At the DFT-PBEsol level, Ag on the Ge site (Ag_Ge) in Zr3GeO8 (I-42m) (1 in 4) shows a net spin moment of the cell of 1 μB and a largest spin moment on one atom of 0.402 μB. According to r²SCAN+rVV10, Zn on the Ga site (Zn_Ga) in chromium gallium fluoride CrGaF4 (C2/c) (1 in 6) has a net spin moment of the cell of 19 μB and a largest spin moment on one atom of 2.845 μB. According to r²SCAN+D3(BJ), N on the O site (N_O) (site 3 of 3) in copper titanium oxide CuTiO3 (P-1) (1 in 18) has a net spin moment of the cell of 1 μB and a largest spin moment on one atom of 0.660 μB. According to DFT (LDA), Sn on the Bi site (Sn_Bi) (site 1 of 4) in bismuth bromide BiBr (P-1) (1 in 16) has a net spin moment of the cell of 0.999 μB and a largest spin moment on one atom of 0.222 μB. At the DFT-PBEsol level, a neutral As self-interstitial (As_i) in Ga4P3As (Pm) (32-atom cell) (remark: doubtful) shows a net spin moment of the cell of 0.333 μB and a largest spin moment on one atom of 0.080 μB. At the r²SCAN+rVV10 level, Rh on the In site (Rh_In) in TlSe-type GaInTe2 (1 in 8) shows a net spin moment of the cell of 1.943 μB and a largest spin moment on one atom of 1.572 μB. According to DFT-PBEsol, P on the Ge site (P_Ge) in thortveitite-type Sc2Ge2O7 (1 in 6) has a net spin moment of the cell of 0.968 μB and a largest spin moment on one atom of 0.172 μB. According to DFT-r2SCAN, Cd on the Ge site (Cd_Ge) (site 2 of 3) in wollastonite-type CaGeO3 (1 in 6) has a net spin moment of the cell of 2 μB. According to HSEsol, Sr on the Ba site (Sr_Ba) in barium copper oxide BaCu4O4 (P4/nbm) (1 in 4) has a net spin moment of the cell of 8 μB and a largest spin moment on one atom of 0.450 μB. According to DFT-HSE06, Mn substituting for Ti (site 2 of 2) in HfTi4NbN6 (P4/mmm) (1 in 16) has a net spin moment of the cell of 4.598 μB and a largest spin moment on one atom of 4.007 μB. At the DFT-r2SCAN level, Fe substituting for In (site 4 of 4) in In6NP5 (Pmm2) (1 in 12) (remark: doubtful: the moment doesn't fit the electron count, so bands are partly filled on this k-mesh) shows a net spin moment of the cell of 4.886 μB and a largest spin moment on one atom of 3.538 μB. According to DFT-r2SCAN, Sr on the Ta site (Sr_Ta) in barium lanthanum tantalum oxide Ba2LaTaO6 (R-3) (1 in 4) has a net spin moment of the cell of 3 μB and a largest spin moment on one atom of 0.415 μB.